Calculated properties

According to r2SCAN meta-GGA, the wurtzite polymorph of Al0.75Sc0.25N with As substituting for 8.33 of every 100 anions (fully relaxed, one Al36Sc12N44As4 SQS, uniform switching through the layered hexagonal (P6_3/mmc) structure) (remark: not checked against measurements) has a polarisation switching barrier of 242.9 meV per formula unit, an energy offset of the reversed-polarization state from the starting state, without dopant migration of 35.6 meV per formula unit and a ½ΔP on switching, c-axis component of 104.5 μC/cm2. According to rev-vdW-DF2, the band of the rock of CH3 bonded to N (the highest in wavenumber of 4 such; one mode per cell) at the reacting site after the step SiMe3(NMe2) → SiMe3* + NMe2* on clean Cu(110) surface (1.1 nm² supercell) (remark: such values missed their lab check in r2SCAN+rVV10; the product may have lower forms) has a harmonic frequency of 1187 cm-1. At the r2SCAN+rVV10//rev-vdW-DF2 level, the reaction TaH3(cyclo[CCHCHCHCH])(Cp)* → TaH3(Cp)* + cyclo[CCHCHCHCH]* on N-terminated ε-TaN(10-11) (remark: this method puts whole depositions too far uphill; an adsorbate's ring lies on the surface, and has nearly left its metal) shows a ΔE_rxn (species adsorbed separately) of -0.27 eV. At the r2SCAN-D4/SMD//B3LYP-D4 level, the aqueous oxidation of the Si-Si bond of Si(OH)-Si at a corner of a ten-atom cage cut from silicon and capped with H, as on a (111) face (a cluster model of silicon) by H2O2 with F⁻ (3 additional explicit water molecules, 1 M preassociated etchant, stepwise oxidation) (remark: this method missed its lab check; the change with temperature is unreliable) shows a log10 of the pseudo-first-order Eyring rate constant per bond in s⁻¹ at 80 °C and 1 mol/L preassociated etchant of 3.7. According to HSE06//r2SCAN+rVV10, a single Pd adatom on Si(100)-(2×1):H (1 H per Si dimer atom) (remark: the same calculation in r2SCAN+rVV10 missed its lab check on barriers; the adatom is metastable, as it's lower once it enters or rearranges the surface) has a lowest-barrier direction's hop activation energy of 0.492 eV and a ΔE_hop, second easiest direction of 0.525 eV. According to GGA-PBEsol, the band of the rock of CH3 bonded to Si (the 3rd highest in wavenumber of 3 such; one mode per cell) at the reacting site after the step O-H* + O-SiMe2(NMe2)* → (O)2SiMe2* + HNMe2 (earlier: SiMe2(NMe2)2 binds at O-H and loses NMe2 as HNMe2) on hydroxylated α-Al2O3(0001), with 15.3 bridging OH per nm² (1.4 nm² cell) (remark: not checked against measurements; the product may have lower forms) has an IR intensity per cell with the field normal to the surface of 0.0 km/mol. At the r2SCAN meta-GGA level, a Ga atom (bonded to 5 O at 1.89 to 1.99 Å) in amorphous indium gallium zinc oxide with an atomic ratio of In:Ga:Zn = 2:3:1 (pristine structure from quench run 3) (remark: such values missed their lab check; a learned potential made the glass) shows a NQCC C_Q for Ga-71 of 22.8 MHz and a quadrupole asymmetry parameter η of 0.83. According to HSE06-D3(BJ)//r2SCAN+rVV10, the reaction SiH3CH3(g) + H* → SiH2CH3* + H2(g) (exchange with a surface group; the two bonds swap partners) at a surface Sn atom next to Ge on Ge(001)-(2×1)-H surface (surface cell area 2.56 nm²) (remark: not checked against measurements) has an adsorption energy of the reactant before it reacts (negative values mean binding) of -0.36 eV, a reaction energy from separated reactants to separated products of -0.51 eV, an energy of reaction from isolated reactants to adsorbed products, before any product desorbs of -0.54 eV and a desorption energy of the volatile product of 0.03 eV. At the r2SCAN on r2SCAN+rVV10 geometries level, intact adsorbed SiH2(NEt2)2 on dehydrated a-SiO2 (strained, exposed Si sites, 1.4 free OH nm⁻²) (adsorption density 0.69 nm⁻²) (remark: one small patch, and a learned potential made the glass; the surface is metastable, as it has a lower form; at best metastable, as a reacted form is lower) shows an adsorbate-induced VL shift vs. the surface before adsorption of -1.26 eV. According to PBE0-D3(BJ)/SMD//B3LYP-D4 with no outer waters, the aqueous conversion of [Sr(NO3)(OH)(H2O)6] (distorted dodecahedral, singlet, ligand bound by 1 O) to [Sr(NO3)(OH)(H2O)5] (capped trigonal prismatic, singlet, ligand bound by 1 O) (balanced by liquid water; ligand, in any protonation state: nitrate) (remark: not checked against measurements) has a standard ΔG at 25 °C of -12.8 kJ mol⁻¹. According to GGA-PBEsol, the solute Sn on the (110) surface of W (Im-3m) (unreconstructed, with the step along [1-11], on the vicinal (5 4 -1) surface with terraces 11.6 Å wide, one Sn per 8.2 Å of step, with Sn attached to the step as an adatom) (remark: converged only to about 0.04 eV) has a work function minus that of the bare surface of 0.03 eV. At the G0W0@ωB97X-D3(BJ)//ωB97X-D3(BJ) level, gaseous ZnEt2(OH2) (name: aquadiethylzinc) (remark: not checked against measurements) shows an electron binding energy of occupied level 2, numbered downward from the highest with degenerate levels taken together of 9.9 eV, an electron binding energy of occupied level 3, numbered downward from the highest with degenerate levels taken together of 11.8 eV, an electron binding energy of occupied level 4, numbered downward from the highest with degenerate levels taken together of 12.0 eV, an electron binding energy of occupied level 5, numbered downward from the highest with degenerate levels taken together of 12.2 eV, an electron binding energy of occupied level 6, numbered downward from the highest with degenerate levels taken together of 12.5 eV and an electron binding energy of occupied level 7, numbered downward from the highest with degenerate levels taken together of 13.2 eV. According to r2SCAN with half a core hole, an O atom (neighbours Zn at 1.96 Å (which has 5 O), In at 2.09 Å (5 O), In at 2.14 Å (5 O), In at 2.40 Å (6 O)) in amorphous indium gallium zinc oxide with an atomic ratio of In:Ga:Zn = 5:1:6 (quenched structure 7 without defects, reorganized into a lower-energy form, spectrum broadened by 1 eV, energy scale aligned using the measured ZnO peak) (remark: such values missed their lab check; a learned potential made the glass) has an energy of the 5th of 6 peaks in the oxygen K-edge X-ray absorption spectrum of 543.5 eV and an energy of the 6th of 6 peaks in the oxygen K-edge X-ray absorption spectrum of 546.5 eV. At the r2SCAN+rVV10 level, the removal of one surface atom as GeCl4(g) on germanium (111) surface, fully chlorine-terminated with one Cl per top Ge atom, after adsorbing 9.6 Cl per nm² (surface unit cell of 1.25 nm²) (remark: not checked against measurements; a rebuilt layer, which a real surface needn't reach; an upper bound) shows a minimum removal energy over the sites sampled, any ligands coming from the surface of 2.23 eV. According to r2SCAN meta-GGA, a Ga vacancy near the interface of HfO2 on GaN(0001) (6.1 Å into the GaN from interface 1, the Ga face, (0001), of GaN against HfO2, at a site bonded to 4 N, Fermi level at the VBM of GaN, against α-Ga) (remark: one site in one model; a broken-symmetry spin state; not checked against measurements) has an E_f (q = +1) of 7.36 eV. At the r2SCAN meta-GGA level, an O atom (bonded to 4 Ga; to 3 Ga without the defect; 3.95 Å from the defect) at an O vacancy holding one H (charge +1; as H on metal; the missing O was bonded to 3 Ga; nearest metals Ga at 1.8 Å, Ga at 2.2 Å, Ga at 2.3 Å, Ga at 3.1 Å and Ga at 3.6 Å) in amorphous Ga2O3 (remark: not checked against measurements; a learned potential made the glass; without the cell's charged background, about 0.2 eV higher per unit of positive charge; with the core hole its sign may differ) shows an initial-state O 1s core-level binding energy shift relative to the O average in the defect-free film of 0.45 eV and an initial-state O 1s core-level binding energy shift relative to the same atom in the defect-free structure of 0.15 eV. At the harmonic transition-state theory on optB88-vdW//rev-vdW-DF2 level, the reaction Ti(CH3C(CH3)O)* → Ti* + CH3C(CH3)O* on Si/Ti-terminated Ti5Si3(0001) (remark: the same calculation in rev-vdW-DF2 missed its lab check on barriers; the program warned about an electronic state) shows a log10(k_rev/s⁻¹) at 300 °C, per site at unit coverages of 7.3. At the harmonic transition-state theory on r2SCAN+rVV10//rev-vdW-DF2 level, the reaction Al(C2H5)2(EtCp)* → Al(C2H5)2* + (EtCp)* on Al-terminated Ni2Al3(10-11) (remark: the same calculation in rev-vdW-DF2 missed its lab check on barriers; an adsorbate's ring lies on the surface, and has nearly left its metal) shows a 200 °C forward rate constant, log10(k/s⁻¹) of 12.4, a 300 °C forward rate constant, log10(k/s⁻¹) of 12.5 and a 400 °C forward rate constant, log10(k/s⁻¹) of 12.5. According to r2SCAN+rVV10, an N atom (in C6H18HfN3; bonded to 2 C and Hf, and to Ti of the surface; one of 2 alike) of reacted HfCp(NMe2)3 (split into C6H18HfN3 (on Si and Ti) and C5H5 (on Ti)) on pristine (001) facet of C54-type TiSi2 (adsorption density 0.64 nm⁻²) (remark: the thin slab distorts; the surface is metastable, as it has a lower form; other products may be lower) has a min. N-C bond distance of 1.47 Å, a longest N–C bond length of 1.48 Å, an interatomic distance between bonded N and Hf atoms of 2.22 Å, an adsorbate–substrate bond distance d(N–Ti) of 2.21 Å and a vertical distance above the highest heavy atom of the adsorbate-free surface of 2.3 Å. According to r2SCAN meta-GGA, an O atom (bonded to 3 In and 1 Zn; 2.80 Å from the defect) at an O vacancy holding two H (charge +2; as one H on metal and a hydroxyl; the missing O was bonded to 3 In and 1 Ga; nearest metals Ga at 1.8 Å, In at 2.2 Å, In at 2.5 Å, In at 2.8 Å and In at 3.6 Å) in amorphous indium gallium zinc oxide with an atomic ratio of In:Ga:Zn = 10:1:1 (remark: such values missed their lab check; a learned potential made the glass; includes a lasting rearrangement of the glass) has a ¹⁷O C_Q of 3.61 MHz and a quadrupole asymmetry parameter η of 0.54. According to r2SCAN meta-GGA, w-ZnO with 4.17% Ce and 4.17% compensating vacancies on the cation sublattice (zero external stress, single Zn44Ce2O48 SQS cell, lowest-lying free (unconstrained) switching path found, 48-f.u. cell) (remark: not checked against measurements) has a polarisation switching barrier of 55.3 meV per formula unit. According to PBEsol on HSE06 geometries, the B–P complex (B_Ga–P_N) in gallium mononitride (charge +1, spin 1/2, about Cs symmetry, nucleus: Ga with 4 N at 1.93 to 2.00 Å, 4.37 Å from the atom with the most spin, mean of 2 alike) (remark: this charge is never the stable one) has a ⁶⁹Ga quadrupole coupling constant of 10.8 MHz and a net unpaired spin inside the atomic Voronoi polyhedron of 0.003 electrons. According to DD-PBE0 on HSE06 geometries, the S–vacancy complex (S_N–V_N) in cubic boron nitride (charge +1, spin 1/2, about Cs symmetry, nucleus: B with 2 N at 1.55 Å, 1 S at 1.87 Å and 1 B at 2.00 Å, 2.66 Å from the atom with the most spin) (remark: a lower, rearranged state exists) has an isotropic ¹¹B hyperfine coupling constant of 128 MHz, a ¹¹B anisotropic hyperfine constant b (A∥ = a + 2b) of 10.9 MHz, an e²qQ/h for ¹¹B of 1.53 MHz and a net unpaired spin inside the atomic Voronoi polyhedron of 0.125 electrons. According to r2SCAN on r2SCAN+rVV10 geometries, a free-standing (-111) slab of monoclinic (P21/c) HfO2 with 6 cation layers (clean surfaces, 2 Lu substituting for Hf and 1 O vacancy per 44 Å² cell, dopants in the subsurface (second) cation layer) (remark: the same calculation in r2SCAN+rVV10 missed its lab check; includes a move of the O vacancy to the surface) has an E(Lu at site) − E(Lu at mid-film), negative if favorable of -0.493 eV per Lu. At the rev-vdW-DF2 level, the reaction HCO* → CH* + O* on Al/Cu-terminated θ-CuAl2(101) (remark: not checked against measurements; the surface itself rearranges) shows a ΔE_rxn (species adsorbed separately) of -1.54 eV. According to RPBE//rev-vdW-DF2, the surface reaction CH2OH* → CHOH* + H* over ZrSi2(021), Si-terminated, axes c < a < b (remark: not checked against measurements) has a ΔE_rxn (species adsorbed separately) of 0.53 eV. According to HSE06-D3(BJ)//r2SCAN+rVV10, the ligand transfer F* + Ga(CH3)3 → CH3* + GaF(CH3)2, which hands CH3 to a top Al atom (originally bonded to 6 F) on 6-fold site of α-AlF3(01-12) (surface unit cell of 1.92 nm²) (remark: not checked against measurements) has a ΔE_ads before reaction (negative if bound) of -1.35 eV, a reaction energy from the separated reactants to the separated products of 0.72 eV, an energy of reaction from the isolated reactants to the adsorbed products, without desorption of -1.48 eV and an energy to desorb the gaseous product of 2.20 eV. According to PBE0-D3(BJ)/SMD//B3LYP-D4 with 12 explicit outer waters, the 2-electron reduction of [Sn(C6H6O7)(OH)2(H2O)2] to [Sn(C6H4O7)(H2O)]²⁻ in water with release of 3 H2O (ligand, in any protonation state: citrate) (remark: the method's mean absolute error on like measurements is 0.19 V) has a standard reduction potential vs. SHE of 0.09 V. At the r2SCAN meta-GGA level, W in an interstitial position (W_i) in monoclinic hafnium(IV) oxide (net magnetization 1 μB (q = +1), 0 μB (q = 0)) (remark: the spin is unsure; such barriers missed their lab check, and real ones can be far lower) shows a classical thermal barrier for electron capture from the 1D configuration-coordinate model, starting charge state +1 of 0.01 eV and a Marcus activation energy for electron capture by the defect in charge state +1 of 0.01 eV. At the CCSD(T)//ωB97X-D3(BJ) level, the gas-phase dissociative ionization e⁻ + PMe2(NHtBu) → PMe(NHtBu) + CH3⁺ + 2 e⁻ (remark: not checked against measurements) shows a minimum energy thermochemically required for the reaction at 0 K of 12.75 eV. According to BEEF-vdW on rev-vdW-DF2 geometries, an ordered monolayer of the phosphonic acid C10H6F17O3P (R-PO(OH)2 → RPO3H* + H*, R = 1H,1H,2H,2H-perfluorodecyl, H* on a surface anion) on pristine (0001) surface of hexagonal La2O3 (remark: this kind of calculation missed its lab check; at one density or more, protons moved, so the layer isn't quite the equation's product; at one density or more, includes a rearrangement of the surface) has an energetically most favorable coverage on a per-molecule basis (out of 2.49, 2.99 and 3.74) of 2.49 molecules/nm². According to r2SCAN+rVV10 with HSE06 band edges, an In substitutional on Bi (In_Bi) in rhombohedral dibismuth triselenide (R-3m) (best-case growth conditions for incorporation, μ_In = -0.58 eV and μ_Bi = 0 eV with the elemental standard states as zero) (remark: not checked against measurements) has a formation energy in the 0 charge state with the Fermi level at the valence band maximum of 0.11 eV and a formation energy (E_F = E_g/2) of 0.11 eV.